InGaZnO$_{4}$ with an amorphous structure, reaction Ga-O + H2O → Ga-OH + H-O of one molecule with one Ga-O bond, scission of one typical 1.84 Å bond, first shell of attacked Ga: 4 O, of departing O: 2 Ga + 1 Zn, O-centered angles involving this bond 118° and 122° by r²SCAN+rVV10 (remark: a learned potential made the glass; other bonds change too; the attacked bond doesn't fully break; includes a lasting rearrangement of the glass) => zero-point correction to the transition-state energy (relative to the free gas and the empty glass) 0.00 eV, zero-point correction to the reaction energy (from the free gas and the empty glass) 0.11 eV
3C-SiC, $\mathrm{C_{Si}}$-$\mathrm{C_{Si}}$, ground-state structure at each charge state q by r²SCAN (remark: not checked against measurements) => lowest principal value of the elastic dipole (positive if it expands the crystal) (charge +1, Fermi level at the valence band top) -28.1 eV, middle principal value of the elastic dipole (positive if it expands the crystal) (charge +1, Fermi level at the valence band top) -27.2 eV, highest principal value of the elastic dipole (positive if it expands the crystal) (charge +1, Fermi level at the valence band top) -10.2 eV
amorphous gallium-zinc oxide (2:1 Ga:Zn), O atom (bonded to 2 Ga and 1 Zn; 3.24 Å from the defect) at an O vacancy (charge 0; the missing O was bonded to 2 Ga and 1 Zn; nearest metals Ga at 1.4 Å, Ga at 1.7 Å, Zn at 2.1 Å, Ga at 3.5 Å and Ga at 3.8 Å) by LAK on r²SCAN geometries (remark: such values missed their lab check; a learned potential made the glass) => quadrupole coupling C_Q of ¹⁷O 2.90 MHz
intermediate of the gas-phase ligand exchange Al(CH3)2Cl + Al(N(CH3)2)3 → Al(N(CH3)2)(CH3)Cl + Al(N(CH3)2)2(CH3), singlet state, after bond formation but before bond cleavage by ωB97X-D3(BJ) => Al-C distance (bond that the reaction forms) 2.14 Å, Al-C Mayer bond order (bond that the reaction forms) 0.66
NbAs (I4$_{1}$md), suspended (100)-oriented film, 0.69 nm in thickness,, thickness: 4 atomic layers, top-side adsorbate: ordered N at 2.4 atoms/nm², temperature: 300 K, transport direction: [001] by PBEsol on rescaled r²SCAN geometries (remark: not checked against measurements; functionals differ widely on its moments) => ballistic conductance per width (Fermi level shifted by -0.2 eV) 1.16 G₀/nm, ballistic conductance per width (Fermi level shifted by -0.1 eV) 0.924 G₀/nm, ballistic conductance per width (Fermi level shifted by +0.1 eV) 0.858 G₀/nm, ballistic conductance per width (Fermi level shifted by +0.2 eV) 1.41 G₀/nm
hexagonal La$_{2}$O$_{3}$ (P$\bar{3}$m1), $\mathrm{Si_{La}}$-$\mathrm{O_{i}}$, charge 0, spin 1/2, about C1 symmetry, nucleus: La with 7 O at 2.37 to 2.72 Å, 2.49 Å from the atom with the most spin by PBEsol on HSE06 geometries (remark: this charge is never the stable one; the isotropic part lacks core polarization) => isotropic ¹³⁹La hyperfine coupling a 63.2 MHz, axial ¹³⁹La hyperfine coupling b (A∥ = a + 2b) 31.3 MHz
TaSi$_{2}$ (P6$_{2}$22), $\mathrm{Hf_{Si}}$ center, element-rich limits at μ$_{i}$ = μ$_{i}$(pure element) or where a vacancy formation energy reaches zero, other compounds neglected by RPBE on r²SCAN geometries (remark: not checked against measurements) => solution energy (Ta-rich, Hf from bulk Hf) 1.07 eV, solution energy (Si-rich, Hf from bulk Hf) 1.74 eV
monoclinic ZrO$_{2}$, $\mathrm{Ca_{Zr}}$-$\mathrm{Nb_{Zr}}$, ground-state structure at each charge state q by DD-r²SCAN (remark: not checked against measurements) => relaxation volume (charge -1, Fermi level at the valence band top) 4.0 Å³, relaxation volume (charge -1, Fermi level at the conduction band bottom) 3.6 Å³, slope of the formation energy with tensile biaxial strain in the (001) plane (charge -1, Fermi level at the valence band top) -82 meV/%, slope of the formation energy with tensile strain under uniaxial stress along [100] (charge -1, Fermi level at the valence band top) -59 meV/%